{"formula": "ordered Sn0.25Si0.25Ge0.5", "sg": "Cm", "xc": "PET-OMat-S (machine-learned potential)", "highest zone-centre vibration of the computed cell [cm⁻¹]": 378.1, "energy of mixing from SiGe and SnGe in the P63mc structure [meV/atom]": 18.39}
{"formula": "KLiBi2O6", "sg": "R32", "xc": "PBEsol+D3", "highest zone-centre vibration of the computed cell [cm⁻¹]": 627.6}
{"formula": "Al4PSb3", "sg": "Cm", "xc": "DFT-PBE", "highest zone-centre vibration of the computed cell [cm⁻¹]": 389.4}
{"formula": "fluorite-type SrF2", "xc": "DFT (LDA)", "highest zone-centre vibration of the computed cell [cm⁻¹]": 372.8}
{"formula": "ZnCdAl4O8", "sg": "F-43m", "xc": "AM05", "highest zone-centre vibration of the computed cell [cm⁻¹]": 810.0, "energy of mixing from CdAl2O4 and ZnAl2O4 in the Fd-3m structure [meV/atom]": 17.08}
{"formula": "ordered AlAs0.25Sb0.75", "sg": "P-43m", "xc": "DFT-PBEsol", "highest zone-centre vibration of the computed cell [cm⁻¹]": 348.8, "Poisson's ratio (Hill average)": 0.271, "Vickers hardness (empirical estimate) [GPa]": 4.697, "longitudinal speed of sound in a polycrystal [km/s]": 4.891, "transverse speed of sound in a polycrystal [km/s]": 2.742, "elastic Debye temperature [K]": 301.0}
{"formula": "NaLiTaNbO6", "sg": "C2", "xc": "MACE-MPA-0+D3(BJ) (machine-learned potential)", "highest zone-centre vibration of the computed cell [cm⁻¹]": 746.8}
{"formula": "NbWHfTiO8", "sg": "Pm", "xc": "MACE-MPA-0 (machine-learned potential)", "highest zone-centre vibration of the computed cell [cm⁻¹]": 681.1, "energy of mixing from NbWTi2O8 and NbWHf2O8 in the Pm structure [meV/atom]": 6.249}